{"compound": "rhombohedral Ga4PbSi", "space_group": "R3m, no. 160", "system": "Sn replacing Ga (site 3 of 4), with 6.25% tin", "method": "LDA", "density of states within about 0.4 eV of the Fermi level [states/eV per atom]": 0.408}